Benchmark for HgSb2O6 (P-31m)

Lattice constant a. Measurements give 5.27 Å (PbSb2O6 type). Calculations give 5.363 Å with GGA-PBE.

Lattice constant c. In the lab it is 4.81 Å (PbSb2O6 type). Calculations give 5.024 Å with GGA-PBE.